r2SCAN run on Bi2O2S (bismuth oxysulphide) in No. 58 finished: shear modulus G = 30 GPa, Young's modulus of elasticity = 77 GPa
PBEsol run on Hf3Al2Ge2 in No. 71 finished: shear modulus G = 69 GPa, Young's modulus of elasticity = 175 GPa
r2SCAN run on Na3PO4 (sodium orthophosphate) in No. 31 finished: shear modulus G = 21 GPa, Young's modulus of elasticity = 55 GPa
r2SCAN run on L12 HfPt3 in No. 221 finished: shear modulus G = 119 GPa, Young's modulus of elasticity = 309 GPa
r2SCAN run on Sr3Cr2O5 in No. 71 finished: shear modulus G = 73 GPa, Young's modulus of elasticity = 180 GPa
r²SCAN+rVV10 run on Bi2MoTe2 in No. 166 finished: shear modulus G = 16 GPa, Young's modulus of elasticity = 43 GPa
r2SCAN run on B1 scandium monoselenide finished: shear modulus G = 45 GPa, Young's modulus of elasticity = 115 GPa
r2SCAN run on HfTi3NbN5 in No. 160 finished: shear modulus G = 175 GPa, Young's modulus of elasticity = 437 GPa